Compound, Space group, Functional, Result
tetragonal AgGa3As2Se2, P-4m2, PET-MAD-S 1.6+D3(BJ) (machine-learned potential), formation energy -0.47 eV per atom
Cs2HgF5, P4/mmm, PET-MAD-S 1.6 (machine-learned potential), bulk modulus 20 GPa